Zn5Te4S (space group Imm2, No. 44)
functional: r2SCANh
calculated Eg^dir: 2.03 eV
calculated band-gap energy (incl. SOC): 1.86 eV
theoretical density: 5.43 g/cc
decomposition energy (negative if stable): 31 meV/atom

AgCuCdSnSe4 (space group I-4, No. 82), neutral vacancy on the copper sublattice (VCu)
functional: r2SCAN meta-GGA
net magnetic moment of the vacancy supercell relative to the pristine supercell: 0.00 μ_B

In8Mo12O47 (space group P1, No. 1)
functional: r2SCAN meta-GGA
maximum magnetic moment on an individual atom: 0.63 μ_B
saturation magnetization: 0.02 T

SrNi2Ga5 (space group Immm, No. 71)
functional: r2SCAN meta-GGA
DFT-r2SCAN adsorption energy of atomic hydrogen: -0.40 eV
r²SCAN adsorption energy of CO: -2.005 eV
r2SCAN adsorption energy of H relative to that of CO: 1.61 eV

HfTiInN (space group P-3m1), (10-11) surface
functional: r2SCAN meta-GGA
E_surf: 1.60 J/m2

MgTe (space group F-43m, No. 216)
functional: HSE06 hybrid DFT
Nv*K* for holes (HSE06): 2.0
HSE06 hole effective mass along the lightest direction: 0.93 mₑ
largest eigenvalue of the HSE06 hole effective mass tensor: 0.93 mₑ
minimum vertical separation between the two highest valence bands near the VBM (HSE06): 0.00 eV
assured valence-band Fermi surface complexity factor Nv*K* from HSE06: 2.0
assured DOS mass md* for holes from HSE06: 1.48 mₑ

HgMnCl4 (1 0 0) (space group P2/m, No. 10)
functional: HSE06, as a correction to r2SCAN+rVV10
HSE06-calculated ionization energy (IE): 7.92 eV
hybrid-functional (HSE06) electron affinity at the most stable facet: 4.83 eV

Ti2ZnN (1 3 0) (space group Cmcm, No. 63)
functional: r2SCAN+rVV10
E_surf: 2.30 J/m2

rutile SnO2 (space group P42/mnm, No. 136)
functional: HSE06+D3
calculated band gap Eg: 3.13 eV
experiment: band gap 3.7 eV (rutile)

MgHf15Ge16 (space group Cm)
functional: r2SCAN meta-GGA
atomic volume: 18.2 Å3/atom

Cu2TeSe3 (space group Cc, No. 9)
functional: HSE06+D3
calculated band gap Eg: 1.18 eV

Sr2Ag6In (space group P-3m1, No. 164)
functional: revTPSS
heat of formation: -0.16 eV per atom